cubic Ga3Lu in Pm-3m was studied in r²SCANh, where its magnetic moment equals 0.0 μB per atom. Within r²SCAN+rVV10, tetragonal Pb4OSe3 in P4/nmm is found to have a magnetic moment of 0.0 μB per atom. orthorhombic SnF2 was studied in rev-vdW-DF2, where its magnetic moment equals 0.0 μB per atom. Within r2SCAN meta-GGA, KMn2SbSe in I4mm is found to have a magnetic moment of 0.0 μB per atom. tetragonal BiPbO2Br in P4/mmm was studied in r2SCAN meta-GGA, where its magnetic moment equals 0.0 μB per atom. Within r2SCAN meta-GGA, tetragonal AuAgMn3 in I4mm is found to have a magnetic moment of 0.0 μB per atom. Within HSE06+D3, LiOH in P4/nmm is found to have a magnetic moment of 0.0 μB per atom. Within DFT (PBEsol), rhombohedral Hg9B2O6 in R-3 is found to have a magnetic moment of 0.0 μB per atom. MoSeS in P3m1 was studied in r²SCAN+rVV10, where its magnetic moment equals 0.0 μB per atom. Within r²SCAN+rVV10, rhombohedral AgGe3SbTe5 in R3m is found to have a magnetic moment of 0.0 μB per atom. Within DFT-LDA, K12Ti2SiS12 in P-421c is found to have a magnetic moment of 0.0 μB per atom. Within r2SCAN meta-GGA, orthorhombic CrP2 in Cmc21 is found to have a magnetic moment of 0.0 μB per atom.